First-principles data

formula & system & theory & remark & energy of the transition state with respect to the neutral site plus free H$_{2}$O [eV] & final-state energy on the reaction path, measured from the unreacted neutral site and isolated H$_{2}$O [eV] \\
\hline
O vacancy near the interface between amorphous SiO$_{2}$ and monolayer MoS$_{2}$, SiO$_{2}$ on top & 3.2 Å into the amorphous SiO2 from interface 1, total charge 0, reaction: Si-Si + H2O → Si-OH + H-Si & HISS & one path at one site in one model; an end point may not be fully relaxed; may include a change elsewhere in the stack; not checked against measurements & 0.96 & -1.68 \\